SiO$_{2}$/Si$_{0.75}$Ge$_{0.25}$(001) interface with the Si$_{0.75}$Ge$_{0.25}$ strained to Si, Si dangling bond (backed by two Si and one Ge, a model of the Pb1 centre) near the interface, 1.0 Å into the Si0.75Ge0.25 from interface 1, total charge 0, reaction: Si-Cl + H2O → Si-OH + HCl; HISS (remark: one path at one site in one model; not checked against measurements); forward activation energy: 1.30 eV; activation energy for the reverse reaction, E$_{a}$,r: 0.76 eV; reaction energy, ΔE: 0.55 eV